Simulation summary

At the DFT (r2SCAN) level, the Ti_Co-O_i pair in cobalt (Co) (Fm-3m, #225) (108-site cell, pair distance 3.08 Å, 3 common host neighbours, O with 6 Co neighbours, moments antiparallel) shows a shortest O-Co distance of 1.92 Å.
According to HSE06 at r2SCAN's lattice, a tin–phosphorus defect pair (Sn_In–P_In) in indium phosphide (InP) (charge +1, Cs symmetry, local vibrational mode: the highest of 11) has a harmonic wavenumber (64-site cell, one k-point) of 418 cm-1.
According to DFT (r2SCAN), Ta on C's site in 4H-SiC (P63mc) (4H polytype, quasi-cubic (k) C site, charge +2, 1 unpaired electron, Ta relaxed off the site) has an on-site force constant of Ta (softest direction) of 15.8 eV/Å², an on-site force constant of Ta (intermediate direction) of 23.6 eV/Å² and an on-site force constant of Ta (stiffest direction) of 34.6 eV/Å².
At the LC-ωPBE-D3(BJ)/SMD//B3LYP-D4 level, the aqueous cleavage of the In-P bond of In(OH)2(H2O)-PH2 (a cluster model of InP) by HBr (3 further explicit waters, etchant at 1 mol/L, its parts already together, a path on which the metal first binds the new group) (remark: this method missed its lab check; the metal has fewer neighbors than in many solids, so may react far more easily than its film; the metal may hold too few waters; ωB97M-V's barriers on metals are below measured ones) shows a Gibbs energy barrier at 25 °C (largest rise from the reactants or any minimum reached first) of 78.3 kJ/mol and a log10 of the Eyring rate per bond in s⁻¹ (25 °C, 1 mol/L of preassociated etchant) of -0.9.
At the HISS level, a platinum-for-aluminum substitution (Pt_Al) in aluminum nitride (AlN) (total spin moment of 1 μB in the -2 charge state and 0 μB in the -3 charge state) (remark: such barriers missed their lab check, and real ones can be far lower) shows a classical capture barrier from the configuration-coordinate curves (electron capture at charge -2) of 0.26 eV and a Marcus capture barrier (electron capture at charge -2) of 0.09 eV.
According to collision-limit rate theory on PBE0-D3(BJ)//ωB97X-D3(BJ), the gas-phase ligand exchange Hf(N(CH3)2)3Cp + Zn(C2H5)2 → Hf(N(CH3)2)2(C2H5)Cp + Zn(N(CH3)2)(C2H5) (remark: not checked against measurements; no saddle was found, and the real rate may be far lower; one step's saddle wasn't found in DFT) has a log10 of an upper bound on the rate constant in cm³ molecule⁻¹ s⁻¹ (100 °C, high-pressure limit) of -18.4, a log10 of an upper bound on the rate constant in cm³ molecule⁻¹ s⁻¹ (200 °C, high-pressure limit) of -16.4, a log10 of an upper bound on the rate constant in cm³ molecule⁻¹ s⁻¹ (300 °C, high-pressure limit) of -15.1 and a log10 of an upper bound on the rate constant in cm³ molecule⁻¹ s⁻¹ (400 °C, high-pressure limit) of -14.2.
According to DFT (r2SCAN), a molybdenum-for-titanium substitution (Mo_Ti) in rutile (titanium dioxide) (overall spin moment 2 μB when the defect charge is 0, 3 μB when it is -1, metastable arrangement when it is 0) (remark: depends on the cell's size) has a mass-weighted displacement ΔQ between the charge states (0/-1) of 1.44 amu^½ Å and a largest displacement of an atom between the charge states (0/-1) of 0.06 Å.
At the rev-vdW-DF2 level, an ordered monolayer of the alcohol C4H10O (R-OH → RO* + ½ H2, R = butyl) on bare Ni(111) surface (coverage 5.5 molecules nm⁻², 2 per surface cell) (remark: this kind of calculation missed its lab check; such changes were mostly too negative) shows a change in work function on coating of -2.22 eV.
According to optB88-vdW//rev-vdW-DF2, Si2H6 adsorbed on Si-terminated PtSi(011) (axes b < a < c) precovered with 3.8 CH2CHCH2 per nm² (1.58 nm² cell) (remark: the same calculation in rev-vdW-DF2 missed its lab check on clean surfaces) has an adsorption energy (negative if bound) of -0.52 eV and a change in adsorption energy from the clean surface (positive if weaker) of -0.08 eV.
According to r2SCAN-D4/SMD//B3LYP-D4, Si(OH)3–CH3 + F⁻(aq) (Si–C cleavage, low-k OSG cluster model) (6 extra explicit H2O, [etchant] = 1 M, associative pathway) (remark: this method missed its lab check) has a Gibbs energy barrier at 25 °C (largest rise from the reactants or any minimum reached first) of 140.2 kJ/mol and a log10 of the Eyring rate per bond in s⁻¹ (25 °C, 1 mol/L of etchant) of -11.8.
At the HISS level, a gold-for-magnesium substitution (Au_Mg) in magnesium oxide (MgO) (total spin moment of 2 μB in the +1 charge state and 1 μB in the 0 charge state) (remark: the spin is unsure) shows a mass-weighted displacement ΔQ between the charge states (+1/0) of 1.60 amu^½ Å and a largest displacement of an atom between the charge states (+1/0) of 0.21 Å.
According to DD-PBE0, amorphous indium gallium zinc oxide (In:Ga:Zn = 3:1:1 in atomic ratio) with interstitial oxygen (at a site where it sits at charge 0 as a peroxide ion, one O bonded to In at 2.23 and 2.26 Å, the other O to In at 2.08 Å and Ga at 2.14 Å, EF at the CBM, referenced to ½O2) (remark: a learned potential made the glass; not checked against measurements, and a related check on crystals missed; a single hole may be bound too weakly; one site in one model; includes a lasting rearrangement of the glass) has a formation energy (charge -1) of 0.34 eV.
At the HSE06 on r2SCAN geometries level, the Ga vacancy at the Ga core of the Lomer edge dislocation in GaAs (F-43m) (Burgers vector 1/2⟨110⟩, line along ⟨110⟩, glide plane (001), core structure: 5/7 ring, one defect per 16.0 Å of line) (remark: the same calculation in r2SCAN missed its lab check in Si; may be much too strong, as the cell's other dislocations add to the shear; includes the potential of a charged line, which depends on the cell; the crystal between the cell's cores is strongly sheared; a neighbour fills the vacancy at the core or in the bulk) shows a binding energy to the dislocation (positive if they attract, Fermi level 0.28 eV above the valence band) of 2.52 eV and a binding energy to the dislocation (positive if they attract, Fermi level 0.69 eV above the valence band) of 1.17 eV.
At the DD-RSH-CAM level, the carbon interstitial (C_i) in rock-salt lead sulfide shows a distance from the C atom to its nearest neighbour, S (charge +4) of 1.72 Å, a distance from the C atom to its nearest neighbour, S (charge +3) of 1.76 Å, a distance from the C atom to its nearest neighbour, S (charge 0) of 1.67 Å, a distance from the C atom to its nearest neighbour, S (charge -1) of 1.70 Å and a distance from the C atom to its nearest neighbour, S (charge -2) of 1.74 Å.
At the rev-vdW-DF2 level, the reaction Al(dmap)(CH3)* → Al(dmap)* + CH3* on Al/Cu-terminated η2-CuAl(001) (axes b < c < a) (dmap: 1-dimethylamino-2-propoxide) (remark: this method missed its lab check; the barrier may be too low, as DFT didn't follow the whole path) shows an activation barrier from the adsorbed reactant of 0.84 eV.
According to HSE06 ΔSCF on r2SCAN+rVV10 geometries, a C atom (in C6H10; bonded to 2 C, and to C of the surface) of reacted 3-hexyne (turned into C7H13 (with CH3 from the slab, on Si)) on amorphous SiO2 with 2.1 OSiMe3 and 2.1 OH per nm² (coverage 0.69 per nm²) (remark: its lab check passed, but had no case like this; one small patch, and a learned potential made the glass; the surface is metastable, as it has a lower form; other products may be lower) has a core-level C 1s binding energy (from the vacuum level of the adsorbate-free surface, calibrated to one measured line) of 289.29 eV.
At the DD-PBE0 level, interstitial H in non-crystalline In-Ti oxide of metal ratio In:Ti = 5:1 (simulation cell of 155 atoms, sample ID 4) (remark: a learned potential made the glass; not checked against measurements) shows a transition level below conduction band (+1/-1, between each charge's most stable site, counting only the hydride at -1) of -0.40 eV and a transition level below conduction band (+1/-1, between each charge's most stable site) of -0.19 eV.
According to DFT (r2SCAN), a substitutional S on the site of a threefold N with three Ga neighbours, near an interface of Si3N4 on polar GaN (depth 1.0 Å in the GaN, N-polar (000-1) face against Si3N4, interface 2) (remark: one site in one model; a metastable level in HSE06; the carrier is trapped on other atoms nearby; the same calculation in HSE06 missed its lab check) has a transition level above valence band of GaN (+1/0) of 0.39 eV.
According to HSE06//r2SCAN+rVV10, the reaction O(surface) + F2(g) → 2 F(surface) + 1/2 O2(g) on fluorine-modified α-Al2O3(1-102) (1.6 O/nm² of the bare surface replaced, each by 2 F) (in-plane supercell area: 1.22 nm2) (remark: not checked against measurements; a rebuilt layer, which a real surface needn't reach) has a mean reaction energy (from zero up to this coverage) of -5.20 eV.
According to hybrid DFT (HSE06), a regular Si-O bond near the interface of HfO2/SiO2 on Si0.75Ge0.25(001) strained to Si (0.5 Å into the amorphous SiO2 from interface 1, the upper (001) face of Si0.75Ge0.25 against SiO2, total charge 0, reaction: Si-O + HCl → Si-Cl + H-O) (remark: one path at one site in one model; an end point may not be fully relaxed; not checked against measurements) has an energy of the initial state relative to the neutral site alone and HCl in the gas of 0.78 eV, an energy of the transition state relative to the neutral site alone and HCl in the gas of 1.44 eV and an energy of the final state relative to the neutral site alone and HCl in the gas of 0.78 eV.
At the DFT (r2SCAN) level, a Zn atom (bonded to 5 O; 3.25 Å from the defect) at interstitial H (charge +1; as a hydroxyl; nearest metals Ga at 2.5 Å, Ga at 2.5 Å, Ga at 2.8 Å, Zn at 3.1 Å and Zn at 3.3 Å) in amorphous oxide of Ga and Zn in the atomic ratio 5:1 (remark: such values missed their lab check; a learned potential made the glass) shows a quadrupole coupling C_Q of ⁶⁷Zn of 19.4 MHz and a field-gradient asymmetry η of 0.86.
At the RPBE//r2SCAN+rVV10 level, the reaction 1/2 N2(g) → N(surface) on initially unpassivated tungsten (110) surface with nitrogen adsorbed to an areal density of 3.5 atoms/nm² (in-plane supercell area: 0.85 nm2) (remark: r2SCAN+rVV10 missed its lab check) shows a mean reaction energy (from zero up to this coverage) of -1.66 eV and a mean reaction energy (from 1.2 per nm² up to this coverage) of -1.71 eV.
At the RPBE ΔSCF on r2SCAN+rVV10 geometries level, a C atom (bonded to 3 H and N; one of 4 alike) of intact adsorbed Hf(NEtMe)4 on bare C54-TiSi2(001) (coverage 0.64 per nm²) (remark: its lab check passed, but had no case like this; the thin slab distorts; the surface is metastable, as it has a lower form) shows a core-level C 1s binding energy (from the Fermi level, calibrated to one measured line) of 285.54 eV.
According to DFT (r2SCAN), BAs (F-43m) with Te on 1.56% of the As sites (5.7×10²⁰ cm⁻³) (periodic array of neutral dopants, at the undoped r2SCAN lattice, no spin-orbit coupling) (remark: not checked against measurements) has a shift on doping of the lowest level into which the conduction band edge splits of -0.065 eV, a spectral weight of the lowest level into which the conduction band edge splits of 88 %, a shift on doping of the second-lowest level into which the conduction band edge splits of 0.000 eV and a spectral weight of the second-lowest level into which the conduction band edge splits of 11 %.
At the r2SCAN with semicore states level, an O atom (bonded to 1 In and 2 Ga at 1.83 to 2.10 Å) in amorphous oxide of In and Ga in the atomic ratio 1:2 (pristine structure from quench run 4) (remark: such values missed their lab check; a learned potential made the glass) shows a quadrupole coupling C_Q of ¹⁷O of 5.92 MHz.
At the DFT (r2SCAN) level, a hydrogen–silicon defect pair (H_i–Si_N) in beta-silicon nitride (N site type: 3 × Si at mean 1.74 Å, spin polarization 0 μB at q = 0 and 1 μB at q = -1) (remark: one charge is never the lowest (negative U); from an extrapolated curve; such values missed their lab check) shows a relaxation energy (charge -1, from the geometry of charge 0) of 1.08 eV.
According to LAK on r2SCAN geometries, an O atom (bonded to 3 In at 2.05 to 2.17 Å) in amorphous oxide of In and Ga in the atomic ratio 2:1 (pristine structure from quench run 6) (remark: such values missed their lab check; a learned potential made the glass) has a quadrupole coupling C_Q of ¹⁷O of 3.30 MHz.
At the ωB97M-V//ωB97X-D3(BJ) level, the gas-phase conversion of SiBr3I to SiBr2I2 via protonolysis by HI with release of HBr (remark: this method missed its lab check on activation energies) shows an activation enthalpy at 298 K (from separated reactants, singlet path) of 177.8 kJ/mol.
At the HSE06 on r2SCAN geometries level, an In atom (bonded to 4 O; 3.80 Å from the defect) at an O vacancy (charge 0; the missing O was bonded to 3 In; nearest metals In at 1.6 Å, In at 2.0 Å, In at 2.1 Å, Zn at 3.6 Å and Zn at 3.6 Å) in amorphous oxide of In and Zn in the atomic ratio 2:1 (remark: such values missed their lab check, which had only other elements; a learned potential made the glass) shows a quadrupole coupling C_Q of ¹¹⁵In of 195 MHz.
At the r2SCAN+rVV10 level, the CoSi2/Zn0.67Mg0.33O/CoSi2 stack in short circuit ((0001)-oriented wurtzite film, Si-terminated (111) electrodes) (8 cation planes thick, ordered alloy with zigzag chains of the rarer cation, fluorite-type CoSi2 strained to fit the film, single domain) (remark: not checked against measurements; an electrode reconstructed; an interface reacted) shows an out-of-plane strain in the film's middle (relative to the bulk at the same in-plane lattice) of 0.2 %.
According to r2SCAN with HSE06 band edges, the gold interstitial (Au_i) in β-molybdenum disilicide (growth conditions chosen to minimise the dopant's formation energy, Au chemical potential 0 eV referenced to the element) (remark: an unsure finite-size correction; a lower state may be missing; the defect may not keep this charge in a larger cell; not checked against measurements) has a formation energy with Fermi level at valence band top (charge -2) of 7.99 eV and a formation energy with Fermi level at valence band top (charge -3) of 8.73 eV.
At the transition-state theory on r2SCAN+rVV10 level, a single Sn adatom on clean GaN(10-10) (remark: this method missed its lab check on barriers; the program warned about an electronic state) shows a rate per path of hopping in the second easiest direction (25 °C) of 6.2e-12 s⁻¹, a rate per path of hopping in the second easiest direction (100 °C) of 3.5e-07 s⁻¹, a rate per path of hopping in the second easiest direction (250 °C) of 0.092 s⁻¹ and a rate per path of hopping in the second easiest direction (400 °C) of 93 s⁻¹.